DFT results

* amorphous SiO₂ surface bearing 4.1 OH groups per nm², (1,3-cyclohexadiene)(methylcyclopentadienyl)iridium adsorbed, 1.45 nm² supercell, gas pressure 10 Pa: transition-state theory on r2SCAN+rVV10 (remark: not checked against measurements; one patch of a glass that a learned potential made; the slab has a lower form) log10 of the equilibrium fractional coverage by the intact molecule, ignoring reactions (250 °C) -4.1
* clean tungsten (110) surface, pentakis(dimethylamido)tantalum adsorbed on a full inhibitor layer of butanethiol (bound by BuSH → C4H9S* + ½ H2; 6.1 per nm²), less one molecule per cell,, 1.48 nm² supercell, gas pressure 10 Pa: transition-state theory on optB88-vdW//r2SCAN+rVV10 (remark: not checked against measurements; the reference layer relaxed to a lower form; with estimated vibrations) log10 of the equilibrium fractional coverage by the intact molecule, ignoring reactions (250 °C) -8.0
* bare TiC(100) surface, RuO4 adsorbed, 1.21 nm² supercell, gas pressure 10 Pa: transition-state theory on rev-vdW-DF2//r2SCAN+rVV10 (remark: not checked against measurements; a structure isn't fully relaxed) log10 of the equilibrium fractional coverage by the intact molecule, ignoring reactions (250 °C) 0.0
* clean ruthenium (0001) surface, (2,4-dimethylpentadienyl)(ethylcyclopentadienyl)ruthenium adsorbed on a full inhibitor layer of ethanol (bound by EtOH → C2H5O* + ½ H2; 5.7 per nm²), 1.57 nm² supercell, gas pressure 10 Pa: transition-state theory on rev-vdW-DF2//r2SCAN+rVV10 (remark: not checked against measurements; with estimated vibrations) log10 of the equilibrium fractional coverage by the intact molecule, ignoring reactions (250 °C) -10.8
* clean copper (111) surface, bis(ethylcyclopentadienyl)ruthenium adsorbed on a full inhibitor layer of isopropanol (bound by iPrOH → C3H7O* + ½ H2; 3.4 per nm²), less one molecule per cell,, 1.48 nm² supercell, gas pressure 10 Pa: transition-state theory on rev-vdW-DF2//r2SCAN+rVV10 (remark: not checked against measurements; with estimated vibrations) log10 of the equilibrium fractional coverage by the intact molecule, ignoring reactions (250 °C) -7.2
* native oxide of tungsten, modeled as amorphous WO₃ with 4.1 OH per nm², H2O adsorbed on a full inhibitor layer of 3-hexyne (bound by hexyne + H* → C6H11*; 2.7 per nm²), 1.46 nm² supercell, gas pressure 10 Pa: transition-state theory on r2SCAN+rVV10 (remark: this method missed its lab check on layers' densities and losses; one patch of a glass that a learned potential made) log10 of the equilibrium fractional coverage by the intact molecule, ignoring reactions (250 °C) -7.4
* clean c-TaN(100), distorted, (cyclopentadienyl)trimethoxohafnium adsorbed, 1.54 nm² supercell, gas pressure 10 Pa: transition-state theory on rev-vdW-DF2//r2SCAN+rVV10 (remark: not checked against measurements; a structure isn't fully relaxed; its electronic state is in doubt; the ideal slab's distortion is peculiar to this cell) log10 of the equilibrium fractional coverage by the intact molecule, ignoring reactions (250 °C) 0.0
* clean amorphous Al₂O₃, tricarbonyl(trimethylenemethane)ruthenium adsorbed on a full inhibitor layer of aniline (bound by aniline → C6H6N* + H*; 2.7 per nm²), less one molecule per cell,, 1.11 nm² supercell, gas pressure 10 Pa: transition-state theory on ωB97M-V//r2SCAN+rVV10 (remark: not checked against measurements; one patch of a glass that a learned potential made; with estimated vibrations) log10 of the equilibrium fractional coverage by the intact molecule, ignoring reactions (250 °C) -4.7